Computed values

We ran harmonic transition-state theory on rev-vdW-DF2 on CH3OH(ads) → CH3O(ads) + H(ads) on Ru(0001) with 1.3 nm⁻² of preadsorbed 2,4-dimethylpentadienyl (1.59 nm² cell, dmpd: 2,4-dimethylpentadienyl) (remark: this method missed its lab check on clean surfaces' barriers; any barrier to entering the layer is left out) and found that its log10 of the reaction probability per collision from the gas (300 °C, if the layer doesn't block it) is -1.4. When the surface reaction CH3OH* → CH3O* + H* over Mo(110) in the presence of 2.3 adsorbed acac groups per nm² (1.75 nm² cell, acac: acetylacetonate) is calculated with harmonic transition-state theory on RPBE//rev-vdW-DF2 (remark: the layer has a lower arrangement that the search missed; the barrier may be too high, as the path starts above the reactants' lowest state; any barrier to entering the layer is left out), the log10 of the reaction probability per collision from the gas (300 °C, if the layer doesn't block it) is -8.3. When the reaction Rh(hfac)(CO)2* → Rh(CO)2* + hfac* on Rh(111) precovered with 11.4 Al per nm² (1.57 nm² cell, hfac: hexafluoroacetylacetonate) is calculated with harmonic transition-state theory on r²SCAN+rVV10//rev-vdW-DF2 (remark: the same calculation in rev-vdW-DF2 missed its lab check on clean surfaces' barriers; the layer has a lower arrangement that the search missed; the surface itself rearranges; the search may have missed a lower arrangement of the layer; the slab's lower magnetic state isn't used; may be too fast, as any rise to the separated fragments isn't counted), the log10 of the reaction probability per collision from the gas (300 °C) is 0.0. We ran harmonic transition-state theory on rev-vdW-DF2 on the reaction Ir(C2H4)2(acac)* → Ir(C2H4)2* + acac* on Ir(111) precovered with 11.2 Al per nm² (1.61 nm² cell, acac: acetylacetonate) (remark: this method missed its lab check on clean surfaces' barriers; the surface itself rearranges; the search may have missed a lower arrangement of the layer; DFT didn't follow the whole path; may be too fast, as any rise to the separated fragments isn't counted) and found that its log10 of the reaction probability per collision from the gas (300 °C) is 0.0.